## 2H-TaSe2
r²SCAN+rVV10 results
net spin moment: 0.00 μ_B/atom

## LaTi0.375Ga0.625O3 (Pnma), randomly substituted solid solution
r²SCAN+U results
formation energy: -3.24 eV atom⁻¹